DFT results

Compound & Symmetry & System & Functional & Remark & Result \\
\hline
MoSi2 & I4/mmm & dissolved Rh, rich limits set by the pure elements or spontaneous vacancies, ignoring other compounds & r²SCAN & not checked against measurements; may not be converged with the cell's size; this route is in doubt & equilibrium Ea for interstitial diffusion from the ground-state site, Mo-rich 5.71 eV; equilibrium Ea for interstitial diffusion from the ground-state site, Si-rich 7.12 eV \\
wurtzite ZnO & - & ruthenium dopant on a zinc site & r2SCAN with HSE06 band edges & - & ZPL (h⁺ capture at q = +1) 1.84 eV; Franck-Condon shift dFC for capture of a hole by a center of charge +1 0.88 eV; mean energy of the phonons coupled to hole capture by a centre of charge +1 59 meV; lower limit on the Huang–Rhys factor for hole capture by a center of charge +1 14.8; classical barrier ΔEb for non-radiative hole capture in the +1 charge state 0.26 eV; photoluminescence linewidth at room temperature for recombination of a valence-band hole with the defect in charge state +1 0.59 eV \\
amorphous In-Ga-Zn-O (In:Ga:Zn = 1:4:1) & - & O atom (bonded to 3 Ga and 1 Zn; to 3 Ga without the defect; 3.04 Å from the defect) at interstitial H (charge -1; as H on metal; nearest metals Ga at 1.5 Å, Ga at 2.6 Å, Ga at 2.6 Å, In at 2.9 Å and Zn at 3.2 Å) & LAK on r2SCAN geometries & such values missed their lab check; a learned potential made the glass; usually not the lowest form at this charge; includes a lasting rearrangement of the glass & ¹⁷O quadrupolar coupling constant C_Q 4.26 MHz \\
amorphous In-Ga-Zn oxide (In:Ga:Zn = 4:2:3) & - & O atom (neighbours Zn at 1.96 Å (which has 3 O), Zn at 2.00 Å (4 O), In at 2.16 Å (5 O), In at 2.20 Å (4 O); 2.58 Å from the defect) at an O vacancy (charge 0; the missing O was bonded to 2 In and 1 Zn; nearest metals In at 1.8 Å, Zn at 2.0 Å, In at 2.1 Å, In at 3.5 Å and Ga at 3.5 Å), 1 eV broadening, energy scale calibrated to ZnO's measured peak & r2SCAN with half a core hole & such values missed their lab check; a learned potential made the glass & oxygen K-edge XAS onset (0.25 Mb cross-section threshold) 531.40 eV; spectral centroid Ec of the oxygen K-edge absorption in the range 528 to 548 eV 538.57 eV; position of the 1st of 3 absorption peaks at the O K edge 533.2 eV; O K-edge XAS peak position (peak 2 of 3) 537.0 eV; oxygen K-edge NEXAFS peak position (3rd peak out of 3) 546.5 eV \\